First-principles data

H6 K3 Re1 (space group Fm3̄m, #225) was studied in MS-PBEl, where its max. atomic spin moment ms equals 1.815 Bohr magnetons.
A neutral I interstitial in CsCaI3 (space group R-3c) (30-atom cell) was studied in r2SCAN+rVV10 (remark: doubtful: the cell, or its vacuum, may be too small for this result), where its max. atomic spin moment ms equals 0.404 Bohr magnetons.
Within MGGAC, a (100)-oriented film of Ba1 Ni1 O5 Yb2 (around 7 angstroms thick, outermost nickel swapped out for platinum) (remark: 4f moments left out) is found to have a max. atomic spin moment ms of 1.600 Bohr magnetons.
The (11-20) surface of BaRhBiO6 (space group P312) (5.4 Å film) was studied in r²SCAN, where its max. atomic spin moment ms equals 0.000 Bohr magnetons.
Mn1 Ni1 O8 Se2 (space group P3̄m1, #164) was studied in r²SCAN (remark: not the ground state), where its max. atomic spin moment ms equals 4.527 Bohr magnetons.
Within HSE, a (001)-oriented surface of F4 K1 Sm1 (space group Pnma, #62) (7.7 Å slab) is found to have a max. atomic spin moment ms of 4.881 Bohr magnetons.
A neutral Al vacancy (site 5 of 5) in Al5As2Sb3 (space group R3m) (40-atom cell) was studied in DFT-LDA, where its max. atomic spin moment ms equals 0.516 Bohr magnetons.
Within r²SCAN, Na1 O6 Ru1 Sr3 (space group R3̄c, #167) (remark: not the ground state) is found to have a max. atomic spin moment ms of 1.773 Bohr magnetons.